Simulation summary

r²SCAN predicts that Ca₃Ag₆Sn₅ (No. 71) has a nearest neighbours (Ag–Sn) of 2.77 Å and a nearest neighbours (Ca–Ag) of 3.28 Å. r²SCAN predicts that Au₂SbSe (No. 8) has a nearest neighbours (Au–Se) of 2.57 Å, a nearest neighbours (Au–Sb) of 2.64 Å and a nearest neighbours (Sb–Se) of 2.64 Å. r²SCAN gives CaPdPtIn (No. 216) a nearest neighbours (Ca–Pd) of 2.91 Å, a nearest neighbours (Ca–Pt) of 2.91 Å and a nearest neighbours (Pd–In) of 2.91 Å. r²SCAN+U gives CrSnO2 (P63/mmc) a nearest neighbours (Cr–O) of 2.02 Å and a nearest neighbours (Sn–O) of 2.29 Å. r²SCAN gives Pd5Si (C2/m) a nearest neighbours (Pd–Si) of 2.41 Å. r²SCAN gives Ca₂Pd₅Cu₂Ag (No. 127) a nearest neighbours (Pd–Cu) of 2.51 Å, a nearest neighbours (Ca–Cu) of 2.68 Å and a nearest neighbours (Pd–Ag) of 2.82 Å. r²SCAN+rVV10 gives C₁₈H₁₃NO₄ (No. 2) a nearest neighbours (H–O) of 0.97 Å, a nearest neighbours (C–H) of 1.08 Å, a nearest neighbours (C–O) of 1.20 Å, a nearest neighbours (C–C) of 1.36 Å and a nearest neighbours (C–N) of 1.40 Å. r²SCAN+rVV10 gives La6AuTe2 (P-62m) a nearest neighbours (La–Au) of 3.06 Å and a nearest neighbours (La–Te) of 3.37 Å. r²SCAN+U gives Cu₃Ni₄ZrO₁₂ (No. 204) a nearest neighbours (Cu–O) of 1.86 Å, a nearest neighbours (Ni–O) of 1.92 Å and a nearest neighbours (Zr–O) of 2.45 Å. r²SCAN+rVV10 predicts that C₆H₁₄Cl₂N₈Sn (No. 14) has a nearest neighbours (N–H) of 1.02 Å, a nearest neighbours (C–H) of 1.08 Å, a nearest neighbours (C–N) of 1.31 Å, a nearest neighbours (Sn–C) of 2.12 Å and a nearest neighbours (H–Cl) of 2.29 Å. r²SCAN+U+rVV10 gives C₁₀H₂₄CoN₂O₁₆S₂ (No. 2) a nearest neighbours (H–O) of 0.97 Å, a nearest neighbours (N–H) of 1.05 Å, a nearest neighbours (H–C) of 1.08 Å, a nearest neighbours (C–O) of 1.28 Å, a nearest neighbours (C–C) of 1.36 Å and a nearest neighbours (O–S) of 1.45 Å. r²SCAN gives CuCo₅S₈ (No. 216) a nearest neighbours (Co–S) of 2.22 Å and a nearest neighbours (Cu–S) of 2.25 Å. r²SCAN predicts that CoIr (No. 8) has a nearest neighbours (Co–Ir) of 2.53 Å and a nearest neighbours (Co–Co) of 2.55 Å. r²SCAN gives Y₂V₄Al₃C₃ (No. 15) a nearest neighbours (V–C) of 2.01 Å, a nearest neighbours (Y–C) of 2.44 Å and a nearest neighbours (Al–Al) of 2.70 Å. r²SCAN gives K₃Cm(AsO₄)₂ (No. 11) a nearest neighbours (As–O) of 1.67 Å, a nearest neighbours (Cm–O) of 2.32 Å and a nearest neighbours (K–O) of 2.58 Å. r²SCAN gives La₂Ag₂Al₃ (No. 63) a nearest neighbours (Al–Al) of 2.55 Å, a nearest neighbours (Ag–Al) of 2.72 Å and a nearest neighbours (La–Al) of 3.22 Å. r²SCAN+rVV10 gives CsLiPuS₃ (No. 11) a nearest neighbours (Li–S) of 2.42 Å, a nearest neighbours (Pu–S) of 2.60 Å and a nearest neighbours (Cs–S) of 3.55 Å. r²SCAN gives Ta₂Nb₅Al (No. 139) a nearest neighbours (Ta–Nb) of 2.84 Å, a nearest neighbours (Nb–Al) of 2.86 Å and a nearest neighbours (Nb–Nb) of 2.86 Å. r²SCAN+rVV10 predicts that Na₃Sr₂YbBiAs₂ (No. 38) has a nearest neighbours (Na–As) of 2.93 Å, a nearest neighbours (Na–Bi) of 3.02 Å, a nearest neighbours (Yb–As) of 3.21 Å and a nearest neighbours (Sr–As) of 3.32 Å. r²SCAN+rVV10 gives C₆N₂Se₂S₂Cl₂ (No. 14) a nearest neighbours (C–N) of 1.31 Å, a nearest neighbours (C–C) of 1.37 Å, a nearest neighbours (C–Cl) of 1.72 Å, a nearest neighbours (C–S) of 1.73 Å and a nearest neighbours (N–Se) of 1.81 Å. r²SCAN predicts that Mg4CuZn (I422) has a nearest neighbours (Cu–Zn) of 2.58 Å and a nearest neighbours (Mg–Cu) of 2.77 Å. r²SCAN gives Nb₂Ru₃Pd₃ (No. 47) a nearest neighbours (Nb–Ru) of 2.69 Å, a nearest neighbours (Pd–Pd) of 2.72 Å and a nearest neighbours (Ru–Pd) of 2.72 Å. r²SCAN predicts that ZrPd₆Cu (No. 123) has a nearest neighbours (Pd–Pd) of 2.73 Å, a nearest neighbours (Pd–Cu) of 2.75 Å and a nearest neighbours (Zr–Pd) of 2.78 Å. r²SCAN+rVV10 predicts that CsRbInBr₃ (No. 65) has a nearest neighbours (In–Br) of 3.03 Å, a nearest neighbours (Rb–Br) of 3.56 Å and a nearest neighbours (Cs–Br) of 3.59 Å. r²SCAN predicts that NpO₃ (No. 140) has a nearest neighbours (Np–O) of 1.87 Å. r²SCAN predicts that Li₂Cu₂NpSe₄ (No. 12) has a nearest neighbours (Cu–Se) of 2.43 Å, a nearest neighbours (Li–Se) of 2.68 Å and a nearest neighbours (Np–Se) of 2.82 Å. r²SCAN gives CoGa2 (I4/mmm) a nearest neighbours (Co–Ga) of 2.38 Å. r²SCAN+rVV10 gives Ag₂HgSnBr₆ (No. 146) a nearest neighbours (Hg–Br) of 2.76 Å, a nearest neighbours (Ag–Br) of 2.80 Å and a nearest neighbours (Sn–Br) of 2.90 Å. r²SCAN predicts that CaCuAs₂O₇ (No. 14) has a nearest neighbours (As–O) of 1.66 Å, a nearest neighbours (Cu–O) of 1.93 Å and a nearest neighbours (Ca–O) of 2.34 Å. r²SCAN gives MnNi2AgN (P4/mmm) a nearest neighbours (Ni–N) of 1.92 Å, a nearest neighbours (Mn–N) of 1.95 Å and a nearest neighbours (Mn–Ag) of 2.72 Å. r²SCAN+rVV10 gives RbAg₂AsS₄ (No. 23) a nearest neighbours (As–S) of 2.18 Å, a nearest neighbours (Ag–S) of 2.48 Å and a nearest neighbours (Rb–S) of 3.28 Å. r²SCAN predicts that Ca₂MnPt₄Ge₃ (No. 115) has a nearest neighbours (Pt–Ge) of 2.42 Å, a nearest neighbours (Mn–Pt) of 2.55 Å and a nearest neighbours (Ca–Ge) of 3.22 Å.